compound  symmetry  case  theory  remark  result
paraelectric CsH2PO4  -  +1.5% biaxial strain in the (001) plane  LAK  doubtful  reciprocal of the direction-averaged inverse hole effective mass 5.441 m_0
ordered Ta0.5Nb0.5N  No. 187  P-6m2 order with 25% unlike pairs  DFT (PBEsol)  -  volume per atom 10 A^3/atom
Na2CoInF7  Ima2  -  PBE+U  -  lattice constant a 10.72 Å; unit cell dimension b 7.763 Å; c lattice constant 7.536 Å
Ca10As5ClBr4  R-3m  -  DFT (PBEsol)  -  electron band mass 0.43 m_0